Calculated properties

We ran DFT-r2SCAN on Pd$_{5}$CuTi$_{2}$ (I4/mmm) (-3.6% biaxial strain in the (001) plane) and found that its cell parameter a is 5.348 Å, its lattice constant c is 7.844 Å, its crystal density is 10.24 g/cm^3, its mean nearest-neighbour (NN) spacing is 2.674 Å, its shortest bond length from Pd to its first coordination sphere is 2.674 Å and its longest Pd–X distance (X = first-shell neighbor) is 2.724 Å.

We ran DFT-PBEsol on CsK3H4O4 (P1) and found that its ΔH$_{f}$ is -1.4 eV/atom.